DFT results

When Ca$_3$PdSi$_3$ (space group No. 12) is calculated with DFT (r2SCAN), the wavelength of the dip in reflectivity is 680 nm and the reflectance at the dip is 36 %.
When MoCr$_3$Ga$_2$C$_2$ (space group No. 156) is calculated with DFT (r2SCAN), the wavelength of the dip in reflectivity is 410 nm and the reflectance at the dip is 45 %.